hafnium niobium molybdenum nitride (Hf2Nb3MoN6) (space group Amm2), -3% equibiaxial strain in (001)
functional: vdW-DF
electronic density of states near the Fermi level (within about 0.4 eV): 0.362 states/eV per atom

Y-Pt compound Y2Pt (space group Pnma)
functional: DFT-PBEsol
electronic density of states near the Fermi level (within about 0.4 eV): 0.925 states/eV per atom

scandium titanium ruthenium boride (ScTiRu6B) (space group I-4m2)
functional: DFT-PBEsol
electronic density of states near the Fermi level (within about 0.4 eV): 1.199 states/eV per atom

Zr2SnTiTe8 (space group C2/m), +1.5% biaxial strain in the (001) plane
functional: r2SCAN+D3(BJ)
electronic density of states near the Fermi level (within about 0.4 eV): 0.374 states/eV per atom
total energy per atom referenced to zero strain: 2.586 meV atom⁻¹
mean in-plane stress (negative in compression): 0.980 GPa

Ru-Cu-Ir-Co compound Ru6Cu2IrCo6 (space group Cm), uniaxial [001] strain of +1.6%
functional: hybrid DFT (HSE06)
remark: not the ground state
electronic density of states near the Fermi level (within about 0.4 eV): 0.489 states/eV per atom
spin polarization around the Fermi energy: -19.09 %
maximum spin magnetic moment on a single atom: 2.340 μB

Nb-Cr-Fe compound Nb2CrFe3 (space group P63/mmc), uniaxial [0001] strain of +2.4%
functional: HISS
electronic density of states near the Fermi level (within about 0.4 eV): 0.441 states/eV per atom
spin polarization around the Fermi energy: 48.94 %
maximum spin magnetic moment on a single atom: 3.030 μB

Mn-Pd compound MnPd4 (space group P-1), uniaxial [010] strain of -0.5%
functional: DFT (LDA)
electronic density of states near the Fermi level (within about 0.4 eV): 1.122 states/eV per atom
maximum spin magnetic moment on a single atom: 3.807 μB

Pt-Cd-In compound Pt10CdIn (space group Cmmm)
functional: r2SCAN-L
electronic density of states near the Fermi level (within about 0.4 eV): 0.858 states/eV per atom

TiNiAl6 (space group C2/m), C2/m order with 50% unlike pairs
functional: hybrid DFT (HSE06)
electronic density of states near the Fermi level (within about 0.4 eV): 0.301 states/eV per atom

Ti3Zr3C2N4 (space group Pmm2), uniaxial [010] strain of -1.2%
functional: DFT (r2SCAN)
electronic density of states near the Fermi level (within about 0.4 eV): 0.323 states/eV per atom
total energy per atom referenced to zero strain: 2.582 meV atom⁻¹
longitudinal stress in uniaxial tension (+) or compression (−): -6.228 GPa

SiW2AlC2 (space group P63/mmc)
functional: hybrid DFT (HSE06)
electronic density of states near the Fermi level (within about 0.4 eV): 0.329 states/eV per atom

Ti-Nb-Cu compound Ti2NbCu12 (space group I4/m), at 10 GPa
functional: DFT-PBEsol
electronic density of states near the Fermi level (within about 0.4 eV): 0.542 states/eV per atom

Li-Mn-Pt compound Li5MnPt6 (space group Immm), FM spin arrangement
functional: DFT-PBEsol
electronic density of states near the Fermi level (within about 0.4 eV): 0.486 states/eV per atom
spin polarization around the Fermi energy: 22.62 %
maximum spin magnetic moment on a single atom: 3.429 μB

Ba-Ag-Ni-Al compound BaAgNiAl5 (space group C2/m), uniaxial [010] strain of -0.75%
functional: optPBE-vdW
electronic density of states near the Fermi level (within about 0.4 eV): 0.328 states/eV per atom

Sn3WS3Se5 (space group Pm)
functional: r2SCAN+rVV10
remark: doubtful: the average over energy may be far from the value at the Fermi level itself, and can even change the other way
electronic density of states near the Fermi level (within about 0.4 eV): 0.247 states/eV per atom

calcium rhodium arsenide (CaRhAs) (space group P213)
functional: rev-vdW-DF2
electronic density of states near the Fermi level (within about 0.4 eV): 0.355 states/eV per atom

Sc-Co-Ag compound Sc3CoAg2 (space group Cmmm), +1.2% equibiaxial strain in (001)
functional: DFT (r2SCAN)
electronic density of states near the Fermi level (within about 0.4 eV): 0.724 states/eV per atom
total energy per atom referenced to zero strain: 1.867 meV atom⁻¹
mean in-plane stress (negative in compression): 1.457 GPa

ordered Sn0.125Si0.875 (space group R-3m)
functional: DFT (r2SCAN)
electronic density of states near the Fermi level (within about 0.4 eV): 0.151 states/eV per atom

Ir2Sb5O12 (space group C2/m), using the Ir2Bi5O12 cell parameters
functional: DFT (r2SCAN)
electronic density of states near the Fermi level (within about 0.4 eV): 0.277 states/eV per atom

iridium aluminum oxide (IrAlO4) (space group Pmmn)
functional: TM
electronic density of states near the Fermi level (within about 0.4 eV): 0.336 states/eV per atom

GeSi5C5Sn (space group Pmm2)
functional: TM
electronic density of states near the Fermi level (within about 0.4 eV): 0.127 states/eV per atom

ordered Zr0.5Ti0.5Si2 (space group P-1)
functional: vdW-DF3-opt2
electronic density of states near the Fermi level (within about 0.4 eV): 0.297 states/eV per atom

Hf2CN (space group Pmm2)
functional: DFT-PBEsol
electronic density of states near the Fermi level (within about 0.4 eV): 0.201 states/eV per atom

niobium telluride (NbTe2) (space group P-6m2)
functional: r2SCAN+D3(BJ)-ATM
electronic density of states near the Fermi level (within about 0.4 eV): 0.747 states/eV per atom

Sc6PSb5 (space group C2/m), using the Sc6PAs5 cell parameters
functional: vdW-DF-C09
electronic density of states near the Fermi level (within about 0.4 eV): 0.212 states/eV per atom

hafnium tantalum selenide (HfTaSe4) (space group P-3m1)
functional: r2SCAN+rVV10
electronic density of states near the Fermi level (within about 0.4 eV): 0.334 states/eV per atom
VRH shear modulus G: 27.17 GPa
modulus of elasticity (Hill average): 66.06 GPa
C11: 132.5 GPa
C12: 29.78 GPa
C13: 10.24 GPa

Ta-Mn-In compound TaMn2In (space group P4/mmm), without spin polarization
functional: WC
electronic density of states near the Fermi level (within about 0.4 eV): 1.547 states/eV per atom

Pd8Ni3Pt (space group P1), -1.6% uniaxial strain along [100]
functional: hybrid DFT (HSE06)
electronic density of states near the Fermi level (within about 0.4 eV): 0.400 states/eV per atom
spin polarization around the Fermi energy: -37.66 %
maximum spin magnetic moment on a single atom: 1.466 μB

scandium platinum germanide (Sc2Pt2Ge3) (space group Cmcm)
functional: DFT (r2SCAN)
electronic density of states near the Fermi level (within about 0.4 eV): 0.378 states/eV per atom

PdGe2 (space group Cmce)
functional: DFT (r2SCAN)
electronic density of states near the Fermi level (within about 0.4 eV): 0.335 states/eV per atom

Ni-Bi-In compound Ni5Bi3In4 (space group P3m1)
functional: DFT (LDA)
electronic density of states near the Fermi level (within about 0.4 eV): 0.685 states/eV per atom

Re-Fe-Co compound Re3FeCo4 (space group I4/mmm)
functional: DFT (LDA)
remark: doubtful
electronic density of states near the Fermi level (within about 0.4 eV): 1.125 states/eV per atom
spin polarization around the Fermi energy: -4.80 %
maximum spin magnetic moment on a single atom: 1.518 μB